Formula  System  Theory  Remark  Ferroelectric switching energy barrier [meV per formula unit]
polar Pca2₁ phase of Hf0.5Zr0.5O2 with 12.5 cat.% Ce  (001) film at 0% biaxial strain, one quasi-random Hf14Zr14Ce4O64 cell, lowest unconstrained path found for polarization reversal in 32 formula units  HSE06 on r2SCAN+rVV10 geometries  not checked against measurements  38.7